{"formula": "Hf2ZrS6", "sg": "C2/m", "xc": "PET-OMat-S+D3(BJ) (machine-learned potential)", "volume per atom [Å3/atom]": 22}
{"formula": "TaSiC2", "sg": "P3m1", "case": "C-site As (AsC) (next to 1 Si and 3 Ta), 1 in 16", "xc": "DFT-PBEsol", "substitution energy E_sub [eV]": 1.8}
{"formula": "rock-salt InN", "sg": "Fm-3m", "experiment": "InN (hexagonal, P63mc): density 6.88 g/cm³ (298 K)", "xc": "DFT-r2SCAN", "unit-cell parameter a [Å]": 4.662, "mass density [g/cm3]": 8.446, "average nearest-neighbour interatomic distance [Å]": 2.331, "average distance d_avg from In to the 6 nearest atoms [Å]": 2.331}
{"formula": "MgCdSe2", "sg": "P3m1", "case": "(11-20) surface, 8.5 Å film", "xc": "HSE06@PBE", "ionization energy [eV]": 6.6}
{"formula": "In2Ga(001)", "sg": "I4/mmm", "case": "18.9 Å film", "xc": "WC", "density of states within about 0.2 eV of the Fermi energy [states/eV per atom]": 0.419}
{"formula": "BiSbSeTe2", "sg": "R3m", "case": "2D slab, 2 layers", "xc": "optB88-vdW", "calculated electronic band gap [eV]": 0.5}
{"formula": "ordered Sc0.5In0.5N", "case": "(11-20) slab, about 7 Å thick", "xc": "DFT-HSE06", "ionization energy [eV]": 5.2}
{"formula": "B2NP", "sg": "R3m", "case": "(11-20) surface, 5.8 Å film", "xc": "revPBE", "EA [eV]": 4.1}
{"formula": "HfTiN", "sg": "Pmn21", "xc": "DFT-PBE", "unit-cell parameter a [Å]": 3.149, "unit cell dimension b [Å]": 5.207, "c [Å]": 5.114, "mass density [g/cm3]": 9.518, "average nearest-neighbour interatomic distance [Å]": 2.145, "minimum interatomic distance [Å]": 2.106}
{"formula": "Hf2ZrS2Se4", "sg": "Cm", "xc": "rVV10", "remark": "without LO-TO splitting", "highest-frequency Γ mode without LO–TO splitting [1/cm]": 285}
{"formula": "RhIrO4", "sg": "Cmmm", "xc": "revPBE", "density of states within about 0.2 eV of the Fermi energy [states/eV per atom]": 0.548}
{"formula": "SnBiSbTe4", "sg": "R3m", "xc": "rev-vdW-DF2", "unit-cell parameter a [Å]": 4.412, "c [Å]": 41.80, "mass density [g/cm3]": 6.786, "average nearest-neighbour interatomic distance [Å]": 3.105, "mean interlayer distance [Å]": 13.94}
{"formula": "ordered PbS0.5Se0.5(11-20)", "sg": "R-3m", "case": "4.3 Å film", "xc": "DFT-PBEsol", "remark": "doubtful: it includes the strain energy of another functional's geometry", "E_surf [J/m²]": 0.3}
{"formula": "Y2Sc3N5", "sg": "R-3m", "case": "neutral Sc vacancy (site 1 of 2), 30-atom cell, from the pure elements", "xc": "PW91", "remark": "doubtful: it includes the strain energy of another functional's geometry", "formation enthalpy [eV]": 9.7}
{"formula": "HfTa2Si6", "sg": "C222", "case": "neutral Ta vacancy (VTa), 36-atom cell, from the pure elements", "xc": "PET-MAD-S 1.6 (machine-learned potential)", "formation enthalpy [eV]": 4.1}
{"formula": "Al2O3", "sg": "R-3", "experiment": "Al2O3 (α, R-3c): formation enthalpy -1675.7 kJ/mol", "xc": "DFT (LDA)", "remark": "doubtful: it includes the strain energy of another functional's geometry", "formation energy from the elements [eV atom⁻¹]": -3.4}